interfacial Mo in the Rh(111)/Si3N4(0001) coincidence interface (beta polymorph of Si3N4), solute on an Rh site, 0.9 Å from the interface, 1.56 nm²/solute, 25:3 matched surface cells, rotated 30°, Si3N4 strained by 2%/2% | r²SCAN (remark: not checked against measurements; an idealized interface, with no sites tried inside the Si3N4) | segregation energy from substitutional solution in bulk rhodium (negative when the solute is bound) -0.16 eV
W at the Σ5 (001) twist grain boundary in fcc Rh, one solute atom per 0.72 nm² | GGA-PBEsol (remark: the same calculation in r2SCAN missed its lab check) | segregation energy at the most stable site, relative to a substitutional site in bulk Rh (negative = favorable segregation) -0.18 eV
F at the Rh(111)/TiN(111) coincidence interface with N-terminated TiN, solute replacing the most open Rh atom, one per 1.00 nm², 16:13 surface-cell coincidence, 13.9° rotation, strain on TiN -0.4% and -0.4% | r²SCAN (remark: not checked against measurements; an idealized interface, with no sites tried inside the TiN; a lower, rearranged form isn't counted) | segregation energy from substitutional solution in bulk rhodium (negative when the solute is bound) -0.44 eV
Si at the coincidence interface of Rh(111) with bcc Ta(110), substituting on the most open Rh site, one solute atom per 0.75 nm², matched at 6:5 surface cells, rotated by 19.5°, Ta strained by -0.4% and -2.4% | r²SCAN (remark: not checked against measurements; an idealized interface, with no sites tried inside the Ta) | segregation energy from substitutional solution in bulk rhodium (negative when the solute is bound) 0.30 eV
phosphorus at the coincidence-lattice interface of rhodium (111) with the aluminum-terminated (0001) face of α-phase Al2O3, one impurity atom per 0.75 nm², near-coincidence match of 3:1 surface cells, in-plane rotation 30°, misfit accommodated by straining Al2O3 -2.2% and -2.2% | GGA-PBEsol (remark: not checked against measurements; an idealized interface, with no sites tried inside the Al2O3; the cell's two interfaces act on each other across the thin layer) | segregation energy at the most stable site, relative to a substitutional site in bulk Rh (negative = favorable segregation) -0.88 eV
Ti at the coincidence interface of Rh(111) with cubic (3C) SiC(111) terminated by Si, one impurity atom per 0.75 nm², near-coincidence match of 4:3 surface cells, in-plane rotation 30°, misfit accommodated by straining SiC 0.7% and 0.7% | RPBE (remark: not checked against measurements; an idealized interface, with no sites tried inside the SiC) | segregation energy at the most stable site, relative to a substitutional site in bulk Rh (negative = favorable segregation) -0.11 eV
Si at the Rh/TaN coincidence phase boundary, (111) plane of Rh against the N-terminated (0001) plane of WC-type TaN, one impurity atom per 1.00 nm², near-coincidence match of 16:13 surface cells, in-plane rotation 13.9°, misfit accommodated by straining TaN 1.5% and 1.5% | GGA-PBEsol (remark: not checked against measurements; an idealized interface, with no sites tried inside the TaN) | segregation energy at the most stable site, relative to a substitutional site in bulk Rh (negative = favorable segregation) -0.39 eV